Simulation summary

Formula & System & Functional & Remark & E$_{seg}$ relative to a substitutional site in bulk Rh (negative if bound) [eV] \\
\hline
Cr at the Σ3 (112)[1-10] symmetric tilt grain boundary in fcc Rh & most stable interstitial site, one solute atom per 0.71 nm² & DFT-r2SCAN & this method missed its lab check & 1.51 \\
ruthenium at the coincidence interface joining Rh(111) to a graphene bilayer & most open Rh site substituted, 1 solute/0.81 nm², supercell of 13:16 surface cells, relative rotation 13.9°, strain in graphene -1.6% and -1.6% & r2SCAN+rVV10 & not checked against measurements; an idealized interface, with no sites tried inside the graphene & 0.30 \\